Crystal	Symmetry	Case	Method	Remark	Formation enthalpy [eV atom⁻¹]
CN2NbRu2	Pm	-	MACE-MPA-0 (machine-learned potential)	-	0.0
MgO3Zn2	P3m1	P3m1 order with 33% unlike pairs	LDA	-	-2.0
Al3As3PSb	Pm	-	LDA	-	-0.2
Mo4S3Te5	Pm	-	vdW-DF-cx	-	-0.4
RbSSeTi	Pmm2	-	PBEsol	doubtful: it includes the strain energy of another functional's geometry	-1.0
CoIrNiSi6	Imm2	-	revPBE	doubtful: it includes the strain energy of another functional's geometry	-0.4
AlBN2	Amm2	-	rev-vdW-DF2	-	-1.1
Mg2SnSe3	Immm	-	MACE-MPA-0+D3(BJ) (machine-learned potential)	-	-1.0
CNNbTa	Pmm2	-	SevenNet-0 (machine-learned potential)	-	-0.6
Si2TaZr	R-3m	-	PBE	-	-0.4
Eu3Pd6Sn5	Pmmn	-	PBE+U	-	-0.7
K2AgFeF6	Fm-3m	-	PBE	not the ground state	-2.2
AgCl2Na	P4/mmm	-	LDA	doubtful: it includes the strain energy of another functional's geometry	-1.2
antiperovskite OPbSr3	-	-	MACE-MPA-0 (machine-learned potential)	-	-1.5
Mg2Zn3O5	Cm	-	PBE	doubtful: it includes the strain energy of another functional's geometry	-1.9
Au6PdPt	P4/mmm	-	MACE-MPA-0 (machine-learned potential)	-	0.0